## CuBr-IV (space group P4/nmm, no. 129), +2.25% (001) biaxial strain
PBE+D3(BJ) results
lattice constant a: 3.881 Å
longest distance from Cu to its first shell of neighbours: 2.745 Å

## niccolite (NiAs), -0.8% (0001) biaxial strain
GGA-PBE results
lowest optical phonon at the zone centre (negative if imaginary): 116.1 cm⁻¹

## rutile SnO2
GGA-PBE results
lowest optical phonon at the zone centre (negative if imaginary): 112.3 cm⁻¹

## L12 TaCo3, at 5 GPa
GGA-PBEsol results
remark: doubtful
density of states at the Fermi level: 0.852 states/eV per atom